DFT results

formula	symmetry	system	functional	electron affinity (EA) [eV]	observed
rutile-type ZrO2	P42/mnm	(001) surface, 6.5 Å film	HSE06@PBE	1.78	ZrO2 (phase not stated): electron affinity 2.5 eV
rock-salt lead selenide	-	(110) slab, thickness t = 15.4 Å	DFT-PBE	4.26	PbSe (Fm-3m): electron affinity 4.2 eV